Computed values

According to RPBE, a single Cu adatom on a single pseudomorphic layer of Mo on Ta(110) (remark: the same calculation in r2SCAN+rVV10 missed its lab check on metal adatoms; the added element's arrangement is assumed) has an adsorption energy relative to the free atom (negative = bound) of -2.801 eV. According to r2SCAN+rVV10, a single Si adatom on Ir(111) (remark: not checked against measurements) has an adsorption energy relative to the free atom (negative = bound) of -6.069 eV. At the r2SCAN+rVV10 level, a single Mo adatom on bare θ-TaN(0001), ending in Ta (remark: this method missed its lab check on metal adatoms; the program warned about an electronic state; the slab's magnetism may be an artefact) shows an adsorption energy relative to the free atom (negative = bound) of -4.982 eV. At the PBEsol level, an individual Ir adatom on Cu(100) at +3% (tensile) in-plane biaxial strain (remark: the same calculation in r2SCAN+rVV10 missed its lab check on metal adatoms) shows an adsorption energy relative to the free atom (negative = bound) of -5.873 eV. At the PBEsol level, a single Mo adatom on Mg-substituted W(110) (Mg in 1/4 of the top layer) (remark: the same calculation in r2SCAN+rVV10 missed its lab check on metal adatoms; the added element's arrangement is assumed) shows an adsorption energy relative to the free atom (negative = bound) of -6.407 eV. According to RPBE, a Mo adatom on Ti(0001) (remark: the same calculation in r2SCAN+rVV10 missed its lab check on metal adatoms; functionals disagree on its spin) has an adsorption energy relative to the free atom (negative = bound) of -4.189 eV. At the PBEsol level, a single Cu adatom on a single pseudomorphic layer of Pd on Ru(0001) (remark: the same calculation in r2SCAN+rVV10 missed its lab check on metal adatoms; the added element's arrangement is assumed) shows an adsorption energy relative to the free atom (negative = bound) of -3.087 eV. According to r2SCAN+rVV10, a single Mo adatom on Mo(110), with half a layer of O in threefold hollows (2×1) (remark: this method missed its lab check on metal adatoms; the adatom is metastable, as it's lower once it enters or rearranges the surface) has an adsorption energy relative to the free atom (negative = bound) of -3.625 eV. According to rev-vdW-DF2, an isolated Co atom on Cl–Si(111) with one Cl bonded to every outermost Si atom (remark: the same calculation in r2SCAN+rVV10 missed its lab check on metal adatoms; the adatom is metastable, as it's lower once it enters or rearranges the surface; it lies within the top layers, so is no ordinary adatom) has an adsorption energy relative to the free atom (negative = bound) of -3.686 eV. According to r2SCAN+rVV10, a single adsorbed ruthenium atom on a pseudomorphic ruthenium double layer supported on Pt(111) (remark: this method missed its lab check on metal adatoms; the added element's arrangement is assumed) has an adsorption energy relative to the free atom (negative = bound) of -5.324 eV. At the RPBE level, a Mo adatom on Pd(100) (remark: the same calculation in r2SCAN+rVV10 missed its lab check on metal adatoms; the adatom is metastable, as it's lower once it enters or rearranges the surface; the program warned about an electronic state; functionals disagree on its spin; the slab's magnetism may be an artefact) shows an adsorption energy relative to the free atom (negative = bound) of -4.335 eV. At the RPBE level, an individual O atom on an uncovered TiN(100) substrate (remark: not checked against measurements; the program warned about an electronic state) shows an adsorption energy relative to the free atom (negative = bound) of -5.817 eV. At the PBEsol level, a single Ge adatom on graphene (remark: not checked against measurements) shows an adsorption energy relative to the free atom (negative = bound) of -0.632 eV. According to rev-vdW-DF2, an isolated Cr adatom on single-layer MoS2 (remark: the same calculation in r2SCAN+rVV10 missed its lab check on metal adatoms) has an adsorption energy relative to the free atom (negative = bound) of -1.395 eV. At the r2SCAN+rVV10 level, Al/Al(100), single adatom (remark: this method missed its lab check on metal adatoms) shows an adsorption energy relative to the free atom (negative = bound) of -3.198 eV. At the RPBE level, a single adsorbed Rh atom on Rh(111) surface-alloyed with Mn to 25% of the top layer (remark: the same calculation in r2SCAN+rVV10 missed its lab check on metal adatoms; the added element's arrangement is assumed) shows an adsorption energy relative to the free atom (negative = bound) of -3.757 eV. According to HSE06+D3(BJ)//r2SCAN+rVV10, an isolated H adatom on single-layer WSe2 (remark: not checked against measurements) has an adsorption energy relative to the free atom (negative = bound) of -0.918 eV. According to PBEsol, an individual Ru atom on an uncovered InP(110) substrate (remark: the same calculation in r2SCAN+rVV10 missed its lab check on metal adatoms; the adatom is metastable, as it's lower once it enters or rearranges the surface; it lies within the top layers, so is no ordinary adatom) has an adsorption energy relative to the free atom (negative = bound) of -5.064 eV. At the RPBE level, a C adatom on Ni(111) (remark: not checked against measurements) shows an adsorption energy relative to the free atom (negative = bound) of -6.419 eV. According to PBEsol, W/1T-HfS2 monolayer (single adatom) (remark: the same calculation in r2SCAN+rVV10 missed its lab check on metal adatoms) has an adsorption energy relative to the free atom (negative = bound) of -5.680 eV. According to PBEsol, Os/Os(0001), single adatom (remark: the same calculation in r2SCAN+rVV10 missed its lab check on metal adatoms) has an adsorption energy relative to the free atom (negative = bound) of -7.595 eV. According to HSE06+D3(BJ)//r2SCAN+rVV10, a single Co adatom on monolayer WS2 (remark: the same calculation in r2SCAN+rVV10 missed its lab check on metal adatoms) has an adsorption energy relative to the free atom (negative = bound) of -1.222 eV. According to r2SCAN+rVV10, a single Cu adatom on bare α-quartz SiO2(0001), closed by siloxane bridges (remark: this method missed its lab check on metal adatoms) has an adsorption energy relative to the free atom (negative = bound) of -0.259 eV. At the rev-vdW-DF2 level, an individual Ir atom on an uncovered TiC(100) substrate (remark: the same calculation in r2SCAN+rVV10 missed its lab check on metal adatoms) shows an adsorption energy relative to the free atom (negative = bound) of -5.410 eV.